First-principles data

Compound & System & Method & Remark & Optical effective mass of the undoped host in the rigid-band approximation at the same electron concentration [m_0] & Bare plasma frequency ω$_p$ of the pristine host under rigid-band n-type doping to the same carrier density [eV] \\
\hline
cubic BN (F-43m) with O on 6.25% of the N sites (5.3×10²¹ cm⁻³) & periodic array of neutral dopants, at the undoped r2SCAN lattice, no spin-orbit coupling & r2SCAN & the same calculation in HSE06 missed its lab check & 0.481 & 3.90 \\